[rev-vdW-DF2//r²SCAN+rVV10] initially bare Si0.5Ge0.5(100), with buckled dimers (p(2×2)), after adsorbing 8.2 Br per nm², removal of one surface atom as SiBr4(g), periodic surface cell, 1.23 nm² in area (remark: not checked against measurements; a rebuilt layer, which a real surface needn't reach; an upper bound; one random arrangement of the alloy): removal energy at the easiest site found, with any ligands taken from the surface = 1.93 eV
[ωB97M-V/SMD//B3LYP-D4] acid hydrolysis of the Si–N bond in the silicon nitride cluster model Si(NH2)F2-NHSiH3 by H3O⁺ in aqueous solution, 3 extra explicit H2O, [etchant] = 1 M, associative pathway (remark: this method missed its lab check): free energy ΔG at 25 °C of transition state 4 (formation of the Si-O bond) relative to the free reactants = -17.8 kJ/mol, ΔG of adduct intermediate IM4 with respect to the separate reactants at 25 °C = -46.5 kJ/mol, Gibbs energy of the fifth transition state relative to the separated reactants (Si-N breaks and H transfer, 25 °C) = -4.0 kJ/mol, Gibbs energy ΔG of the post-reactive complex relative to the reactants at infinite separation (25 °C) = -75.2 kJ/mol
[ωB97M-V//ωB97X-D3(BJ)] gaseous TiCpF3, name: (cyclopentadienyl)trifluorotitanium: energy change on structural relaxation of the cation after vertical ionization = -0.49 eV, anion energy change on optimisation from the neutral molecule's geometry = -0.74 eV
[r²SCAN] Ti3Rh2In3 (P-62m), structure optimized with r2SCAN: specific Sharvin conductance, (0001) plane = 0.379 ×10¹⁵ S/m², specific Sharvin conductance, (10-10) plane = 0.193 ×10¹⁵ S/m², specific Sharvin conductance, (11-20) plane = 0.189 ×10¹⁵ S/m², specific Sharvin conductance, (10-11) plane = 0.354 ×10¹⁵ S/m²
[PBEsol] ZnInGaO4 (indium gallium zinc oxide) (R3m), lanthanum-for-gallium substitution (La_Ga), ordered structure, neutral charge state (remark: its small supercell probably lowers the symmetry): nearest-neighbor La–O distance (3 O atoms) = 2.22 Å, radial force constant kr between La and each of its 3 nearest O neighbours = 9.8 eV/Å², La–O distance (4th to 5th nearest O atoms) = 2.29 Å, k_stretch(La–O) for the 4th–5th nearest O = 6.1 eV/Å²
[LDA] Sr3Ti2O7 in the Ruddlesden-Popper structure, SG I4/mmm, stress = 0, ideal RP axes a ≤ b (remark: the same calculation in PBEsol on the r2SCAN+rVV10 structure missed its lab check): a-axis high-frequency permittivity ε∞ = 5.55, optical dielectric constant along the b axis = 5.55, ε^∞_cc = 5.28
[detailed balance with unit sticking on rev-vdW-DF2] I2 adsorbed on the Si-terminated (112) surface of tetragonal MoSi2 (remark: this method missed its lab check on binding energies): log10 of the desorption rate constant in s⁻¹ at 200 °C = 2.5, log10 of the desorption rate constant in s⁻¹ at 300 °C = 4.7, log10 of the desorption rate constant in s⁻¹ at 400 °C = 6.2
[HSE06 on r²SCAN geometries (VASP)] InAs (indium arsenide) (F-43m), Tl on In's site at the intrinsic stacking fault on (111), defect charge of 0 (remark: not checked against measurements): E_seg at the site nearest the fault plane, negative for binding = 0.008 eV, ΔE_seg (most favorable site near the fault, negative = segregation favored) = 0.000 eV
[r²SCAN + transition-state theory with a kT/h prefactor] regular O atom near the a-SiO2/a-InGaZnO4 interface, 1.6 Å into the amorphous SiO2 from interface 1, total charge +1, reaction: O-H → H on another O, sought towards the channel's middle (remark: one path at one site in one model; not checked against measurements): log10 k_−1 (k_−1 in s⁻¹, reverse step, ZPE-corrected) at 125 °C = 7.4, log10 k_−1 (k_−1 in s⁻¹, reverse step, ZPE-corrected) at 400 °C = 9.9
[rev-vdW-DF2] adsorbed CHCHCHCHCH on the Si-terminated (011) facet of PtSi (axes chosen so that b < a < c): net QTAIM charge on the adsorbate = -1.45 e, Δφ on adsorption at 1.58 nm² per adsorbate = -0.34 eV, highest harmonic vibrational frequency of the adsorbate = 3036 1/cm
[scalar-relativistic LDA] Cl + W system (two neutral atoms in free space), vs. Ecm, classical scattering on the repulsive part of V(r), lowest state found (remark: not checked against measurements): MTCS at 100 eV = 4.05 Å², MTCS at 300 eV = 2.54 Å², MTCS at 1000 eV = 1.36 Å², MTCS at 3000 eV = 0.703 Å²
[PBE0-D3(BJ)/SMD//B3LYP-D4 with 12 explicit outer waters] reaction [Co(H2O)6]²⁺ + CHN4⁻ ⇌ [Co(CHN4)(H2O)5]⁺ + H2O in aqueous solution, ligand, in any protonation state: tetrazolate (remark: the same calculation in ωB97M-V/SMD missed its lab check; the method's mean absolute error on like measurements is 2.2 log units): common logarithm of the equilibrium binding constant at 25 °C = 4.8
[r²SCAN ΔSCF on r²SCAN+rVV10 geometries] Si(100)-(2×1):H,OH with one of each on every dimer and all OH along the same edge of the row, C atom (in C2HF3O2; bonded to 3 F and C) of reacted CF3COOH (inserted into a surface Si-Si bond), θ = 0.85 nm⁻² (remark: not checked against measurements; other products may be lower): initial-state C 1s binding energy shift with respect to C bound to 3 F and another C in gaseous CF3COOH = -0.68 eV
[ωB97X-D3(BJ)] gaseous Ni(OH)2⁺, quartet, cation of: dihydroxonickel: ZPVE = 0.661 eV, lowest harmonic vibrational wavenumber = 106 1/cm, highest harmonic vibrational frequency = 3784 1/cm
[r²SCAN+rVV10] amorphous Al2O3 film surface with an areal OH density of 7.2/nm², reaction O-H* + MoCl5 → O-MoCl4* + HCl at a full inhibitor layer of (dimethylamino)trimethylsilane (bound by SiMe3(NMe2) + H* → SiC3H9* + C2H7N; 2.7 per nm²), 1.11 nm² of surface per supercell (remark: one patch of a glass that a learned potential made; the slab has a lower form): atoms-in-molecules (AIM) charge of the reacting O atom at the transition state = -1.08 e, atoms-in-molecules (AIM) charge of the reacting H atom at the transition state = 0.47 e, atoms-in-molecules (AIM) charge of the reacting Mo atom at the transition state = 2.21 e, atoms-in-molecules (AIM) charge of the reacting Cl atom at the transition state = -0.47 e
[ωB97M-V//ωB97X-D3(BJ)] the reactant complex of the gas-phase oxidative addition CuCl + NH3 → CuH(NH2)Cl, singlet (remark: not checked against measurements): enthalpy relative to the separated reactants at 298 K = -160.1 kJ/mol
[r²SCAN] Hf0.5Zr0.5O2 in the tetragonal P42/nmc phase with 12.5% cerium substitution on the cation sublattice, in-plane lattice fixed to the polar phase's (111) plane at +2% biaxial strain, most stable orientation of this phase, one Hf14Zr14Ce4O64 special quasirandom structure (remark: not checked against measurements; the tetragonal cell is distorted, and is tetragonal only on average): one third of the trace of the optical dielectric tensor = 5.14
[a collision-limit estimate on r²SCAN-D4//PBE0-D3(BJ)] gas-phase reaction Sn(CH2SiMe3)Cl3 → SnCl3 + CH2SiMe3 (remark: not checked against measurements): upper bound on log10(k∞/s⁻¹) at 200 °C = -8.8, upper bound on log10(k∞/s⁻¹) at 300 °C = -3.7, upper bound on log10(k∞/s⁻¹) at 400 °C = -0.1
[PBEsol + Boltzmann transport with a constant mean free path] YTe2 (P4/nmm), structure optimized with r2SCAN (remark: the same calculation in r2SCAN missed its lab check; without dispersion, so weakly bound layers or chains may lie too far apart; may not be converged; so anisotropic that a polycrystal's value can lie far from the mean; numerically unsure, as it hardly conducts in one direction): ordinary Hall effect (OHE) coefficient in a weak a-axis magnetic field at 295 K (negative for electrons) = -21.7 ×10⁻¹⁰ m³/C, initial slope dρ_H/dB of the ordinary Hall resistivity at 295 K for B ∥ c (negative if electron-like) = -0.699 ×10⁻¹⁰ m³/C, ordinary Hall effect (OHE) coefficient averaged over orientations at 295 K (weak field, negative for electrons) = -14.7 ×10⁻¹⁰ m³/C
[rev-vdW-DF2] diamond(111) with each topmost C atom bonded to one H atom, band of the antisymmetric Si-C stretch of CH3 bonded to Si (mixed with the rock of CH3 bonded to Si; 2 modes per cell) at the reacting site after the step C-H* + SiMe3(NMe2) → C-SiMe3* + HNMe2, computational cell 0.9 nm² in area (remark: the product may have lower forms): mean length of the bonds involved in the stretch = 1.910 Å
[optB88-vdW//rev-vdW-DF2] SiClF2* dissociation to SiClF* + F* on Si-terminated IrSi(011) (cell axes ordered b < a < c) (remark: not checked against measurements): energy of reaction with all species adsorbed separately = -0.43 eV
[r²SCAN] polar o-phase of ZrO2 (Pca2₁), (001) film, -3% biaxial strain, single domain, axis 1 = long axis, axis 3 ∥ P (fluorite reference) (remark: not checked against measurements): stiffness coefficient C11 = 467 GPa, stiffness coefficient C22 = 392 GPa, stiffness coefficient C33 = 421 GPa, stiffness coefficient C23 = 160 GPa, stiffness coefficient C13 = 144 GPa, stiffness coefficient C12 = 215 GPa
[r²SCAN on r²SCAN+rVV10 geometries] am-SiO2 with a surface OH concentration of 4.1 per nm², C atom (bonded to 3 H and Al; one of 2 alike) of intact adsorbed AlMe2(OiPr), θ = 0.69 nm⁻² (remark: one small patch, and a learned potential made the glass; the surface is metastable, as it has a lower form; at best metastable, as a reacted form is lower): Bader charge on C in the ground state = -0.74 e, final-state partial charge on C from Bader analysis, including the charge of the core hole = -1.38 e, core-hole-induced increase in the adsorbate's Bader electron count (overestimates CT) = 0.08, CLS_max − CLS_min for C 1s over like atoms (initial state) = 0.16 eV
[harmonic transition-state theory on optB88-vdW//rev-vdW-DF2] the reaction SiHCl2* → SiCl2* + H* on Mo(321) (remark: the same calculation in rev-vdW-DF2 missed its lab check on barriers; a reactant or product has no intact minimum; further bonds break past the saddle): 200 °C forward rate constant, log10(k/s⁻¹) = 12.3, 300 °C forward rate constant, log10(k/s⁻¹) = 12.5, 400 °C forward rate constant, log10(k/s⁻¹) = 12.6